Simulation summary

crystal; space group; method; remark; E_form [eV per atom]
CdInGaSe4; P222; r2SCAN; -; -0.73
MnCoAs; Pnma, No. 62; PBE; -; -0.26
TiMoCo4; F-43m; r2SCAN; -; 0.07
PbAs2S4; Pnma, No. 62; r2SCAN; doubtful: it includes the strain energy of another functional's geometry; -0.29